DFT results

We ran HSE06+SOC on the junction between SiGe (Ge fraction 0.40625) and SiGe (Ge fraction 0.6875), (001) orientation, at the in-plane lattice constant of Si and found that its barrier height for electrons going from Si<sub>0.59375</sub>Ge<sub>0.40625</sub> to Si<sub>0.3125</sub>Ge<sub>0.6875</sub> is 0.110 eV, its barrier height for holes going from Si<sub>0.59375</sub>Ge<sub>0.40625</sub> to Si<sub>0.3125</sub>Ge<sub>0.6875</sub> is -0.291 eV, its computed bandgap of Si<sub>0.59375</sub>Ge<sub>0.40625</sub> is 0.831 eV and its computed bandgap of Si<sub>0.3125</sub>Ge<sub>0.6875</sub> is 0.651 eV.